Computed values

| Crystal | Method | Remark | Minimum adsorbate–surface Ta–N distance [Å] | Shortest bond between an Ta atom of the adsorbate and an Ta atom of the surface [Å] | Minimum adsorbate–surface C–Ta distance [Å] | Minimum adsorbate–surface H–Ta distance [Å] | Longest intra-adsorbate Ta-C bond length [Å] | Longest C-C bond length in the adsorbate [Å] |
|---|---|---|---|---|---|---|---|---|
| Ta(cyclo[CCHCHCHCH])Cp adsorbed on N-terminated ε-TaN(10-11) | rev-vdW-DF2 | an adsorbate's ring lies on the surface, and has nearly left its metal | 2.05 | 2.85 | 2.29 | 2.20 | 2.43 | 1.53 |